When Zn migration by the interstitial mechanism in Mo3Si [Pm-3n] is calculated with r2SCAN meta-GGA (remark: not checked against measurements), the 3D migration barrier is 1.07 eV and the dissolution energy of Zn at the rate-limiting saddle point (reference: bulk zinc) is 7.14 eV.
When Zn diffusion by exchange with a vacancy in RuTi [Pm-3m, No. 221] (on Ru's site, paired with a vacancy of Ru) is calculated with PBEsol on r²SCAN geometries (remark: not checked against measurements; an upper bound; activation energies built on it missed their lab check), the 3D migration barrier is 4.07 eV and the peak energy of the highest impurity–vacancy exchange step, measured from the most strongly bound impurity–vacancy pair is 3.36 eV.
We ran r2SCAN meta-GGA on diffusion of the interstitial H in bulk B20 CoSi (remark: this method missed its lab check) and found that its barrier to migration is 0.95 eV.
We ran RPBE on r²SCAN geometries on Y diffusion by exchange with a vacancy in W2C [P-31m, No. 162] (on W's site, paired with a vacancy of W) (remark: not checked against measurements; activation energies built on it missed their lab check) and found that its activation energy for migration in the [001] direction is 3.12 eV, its upper limit on the migration energy for diffusion in all three dimensions is 3.38 eV and its peak energy of the highest impurity–vacancy exchange step, measured from the most strongly bound impurity–vacancy pair is 1.61 eV.
When Ga diffusion by exchange with a vacancy in TaC [Fm-3m, No. 225] (on C's site, paired with a vacancy of C) is calculated with optB86b-vdW on r²SCAN geometries (remark: not checked against measurements; activation energies built on it missed their lab check), the 3D migration barrier is 3.42 eV and the peak energy of the highest impurity–vacancy exchange step, measured from the most strongly bound impurity–vacancy pair is 3.42 eV.
When diffusion of the pair of substitutional Sn and a vacancy on Si sites along the (113) twin boundary in C54 TiSi2 (with a the shortest axis and c the longest) is calculated with DFT (PBEsol) (remark: not checked against measurements), the migration barrier Em, [1-10] direction is 1.80 eV, the Ea for in-plane migration perpendicular to [1-10] is 2.69 eV, the minimum migration barrier over directions, relative to the bulk value is 0.87 eV and the migration barrier in the easiest direction minus the bulk's, plus the segregation energy is -1.81 eV.
We ran RPBE on diffusion of the interstitial N along the (112)[1-10] symmetric tilt grain boundary in θ-CuAl2 (remark: not checked against measurements; some host atoms leave their sites in the lowest form) and found that its migration barrier Em, [1-10] direction is 1.73 eV, its migration barrier Em, [11-1] direction is 1.73 eV, its minimum migration barrier over directions, relative to the bulk value is 0.23 eV and its migration barrier in the easiest direction minus the bulk's, plus the segregation energy is 0.11 eV.
When Pt interstitial migration in WN [Pm-3m, No. 221] is calculated with optB86b-vdW on r²SCAN geometries (remark: not checked against measurements), the 3D migration barrier is 4.06 eV, the dissolution energy of Pt at the rate-limiting saddle point (reference: bulk platinum) is 7.72 eV, the energy cost of the true interstitial over the most stable form, where it replaces a host atom on its site is 0.73 eV and the direct interstitial hopping barrier (no intermediate substitutional configuration) is 3.33 eV.
When Ni interstitial migration in Ta2AlC [P63/mmc, No. 194] is calculated with HSE06 on r²SCAN geometries (remark: not checked against measurements; a hybrid on so coarse a k-mesh is unreliable in a metal), the migration energy in the (001) plane is 1.06 eV.
When Ir diffusion by exchange with a vacancy in Ti [P63/mmc, No. 194] (on Ti's site, paired with a vacancy of Ti) is calculated with RPBE on r²SCAN geometries (remark: not checked against measurements; a lower path may be missing), the migration energy in the (001) plane is 0.88 eV and the peak energy of the highest impurity–vacancy exchange step, measured from the most strongly bound impurity–vacancy pair is 0.88 eV.
We ran optB86b-vdW on r²SCAN geometries on Li interstitial migration in Nb2N [P-31m, No. 162] (remark: not checked against measurements) and found that its migration energy in the (001) plane is 1.36 eV, its 3D migration barrier is 1.55 eV and its dissolution energy of Li at the rate-limiting saddle point (reference: bulk lithium) is 4.93 eV.
We ran RPBE on r²SCAN geometries on Ta diffusion by exchange with a vacancy in IrAl [Pm-3m, No. 221] (on Al's site, paired with a vacancy of Al) (remark: not checked against measurements; activation energies built on it missed their lab check) and found that its 3D migration barrier is 3.57 eV and its peak energy of the highest impurity–vacancy exchange step, measured from the most strongly bound impurity–vacancy pair is 3.57 eV.